Computed values

- LaGaSi (space group I4$_{1}$md): phonons alone in r2SCAN, at 300 K electron MFP at 300 K from r²SCAN 8.0 nm
- Ta$_{8}$Al (space group I4/mmm), wavelength: 633, thickness: 10: PBE, from the optical spectrum plasma frequency ω$_{p}$ of the free electrons 4.39 eV